Compound & System & Functional & Remark & E_des of the gaseous product [eV] \\
\hline
α-cristobalite SiO2(101) with 4.9 single silanols per nm² & etch step (*O)2SiCl2 + HCl(g) + H2O(g) → (*O)SiCl3 + *OH + H2O(g) (HCl breaking the Si-O back bond, with H2O as the proton's relay; once the site has reacted with 1 HCl), 1.63 nm² cell & rev-vdW-DF2//r2SCAN+rVV10 & not checked against measurements; a better way to the gas may need less & 0.57 \\